1. CO adsorbed on amorphous SiO2 with 4.1 F per nm², coverage 0.69 per nm², intact: r2SCAN+rVV10 (remark: one small patch, and a learned potential made the glass; the surface is metastable, as it has a lower form) closest nonbonded contact between adsorbate C and surface O 2.93 Å, largest Δd(C-O) on adsorption 0.001 Å
2. aqueous equilibrium [Mn(H2O)6]²⁺ + C2H4O7P2⁴⁻ ⇌ [Mn(C2H4O7P2)(H2O)4]²⁻ + 2 H2O, ligand, in any protonation state: 1-hydroxyethane-1,1-diphosphonate: r2SCAN-D4/SMD//B3LYP-D4 with no outer waters (remark: the same calculation in ωB97M-V/SMD missed its lab check; the method's mean absolute error on like measurements is 8.8 log units) log K for binding at 25 °C 29.2
3. one Ir atom on substrate-free monolayer 1H-WS₂ with an isolated O_S point defect in the top S sublayer, where it lands from above: r2SCAN+rVV10 Bader partial charge of iridium 0.09 e, Hirshfeld moment on Ir 0.56 μ_B, net spin moment 1 μ_B, r_min(Ir–S) 2.14 Å, r_min(Ir–W) 2.70 Å
4. amorphous In-Ga-Zn oxide (In:Ga:Zn = 1:3:6), Zn atom (bonded to 4 O; 3.54 Å from the defect) at an O vacancy holding two H (charge 0; as two H on metals; the missing O was bonded to 1 In, 1 Ga and 1 Zn; nearest metals Ga at 2.2 Å, Zn at 2.2 Å, In at 2.3 Å, Zn at 3.3 Å and Zn at 3.5 Å): DFT-r2SCAN (remark: not checked against measurements; a learned potential made the glass; with the core hole its sign may differ) initial-state chemical shift of the Zn 1s binding energy from its mean in the defect-free film -0.08 eV, defect-induced initial-state shift in the Zn 1s binding energy of the same atom -0.01 eV
5. clean Cu(111), Mo atom (bonded to 2 O and 2 Cl, and to 2 Cu of the surface) of intact adsorbed MoO2Cl2, coverage 1.14 per nm²: r2SCAN ΔSCF on r2SCAN+rVV10 geometries (remark: its lab check passed, but had no case like this; partly dissociated, with a bond stretched by over 18%; its calibration, in a metal, may not carry over; at best metastable, as a reacted form is lower; less sure for a transition metal in a compound) Mo 3d5/2 binding energy (referenced to the Fermi level, calibrated to one measured line) 229.57 eV
6. oxygen at the coincidence interface of rhodium (111) with silicon-terminated 3C-SiC(111), one solute atom per 0.75 nm², matched at 4:3 surface cells, rotated by 30°, SiC strained by 0.7% and 0.7%: DFT-r2SCAN (remark: this method missed its lab check; an idealized interface, with no sites tried inside the SiC; the conductor would break within itself first; includes a transfer of charge that parted faces wouldn't have) free-surface minus interface segregation energy per solute atom (Rice-Wang, negative = embrittling), with the solute on the SiC fracture surface -2.87 eV, solute-induced change in the work of separation per unit area, with the solute left on the SiC fracture surface -0.61 J m⁻²
7. Si–O bond cleavage in Si(OH)₃-OSn(OH)₃ (tin silicate cluster model) by HF in aqueous solution, 3 further explicit waters, etchant at 1 mol/L, associative path: ωB97M-V/SMD//B3LYP-D4 (remark: this method missed its lab check; includes the metal's uptake of water; the metal may hold too few waters; forms with a further bridge, which can be much lower, were left out) electronic energy change on forming the reactant complex from the isolated reactants -117.6 kJ/mol, electronic energy of TS1 (Si–F bond formation) relative to the isolated reactants -58.4 kJ/mol, electronic energy of the intermediate (IM, adduct) relative to the separated-reactant asymptote -123.0 kJ/mol, relative electronic energy of TS2 (Si-O scission, separated reactants as zero) -101.7 kJ/mol, electronic energy of the product complex relative to the isolated reactants -111.9 kJ/mol
8. gas-phase dissociative ionization e⁻ + BH2(NMe3) → BH2 + NMe3⁺ + 2 e⁻: CCSD(T)//ωB97X-D3(BJ) (remark: not checked against measurements) reaction threshold energy from thermochemistry at 0 K 9.54 eV
9. the first transition state in the aqueous cleavage of the W-O bond of WO2(OH)-OWO2OH (a cluster model of WO3) by acetic acid, 3 further explicit waters, etchant at 1 mol/L, a path on which the metal first binds the new group; at this point: W-O forms: ωB97M-V/SMD//B3LYP-D4 Wiberg index of the scissile W–O bond to the leaving group 0.58, intrinsic atomic orbital (IAO) charge on the W center 2.10 e, charge of the departing O atom in the intrinsic atomic orbital basis -0.83 e
10. B2 ruthenium aluminide [Pm-3m], Pd replacing Al (PdAl): DFT-r2SCAN (remark: not checked against measurements) relaxation volume 2.7 Å3, biaxial strain coefficient of the formation energy, (001) plane, tensile strain positive -40 meV/%, dE_f/dε (uniaxial stress ∥ [100], tensile ε > 0) -14 meV/%
11. adsorbate-free α-Al₂O₃(0001), ordered monolayer of the carboxylic acid C9H18O2 (R-COOH → RCOO* + H*, R = octyl, H* on a surface anion), 5.11 molecules per nm², 1 per cell: rev-vdW-DF2 (remark: this kind of calculation missed its lab check) monolayer thickness (top atom of the uncoated surface to top atom of the molecules, excluding H) 11.8 Å
12. surface reaction BHOC(CH₃)(CHC(CH₃)(O))_ads → acac_ads + BH_ads on Rh(111), acac: acetylacetonate: rev-vdW-DF2 (remark: this method missed its lab check) reaction barrier measured from the adsorbed reactant 1.24 eV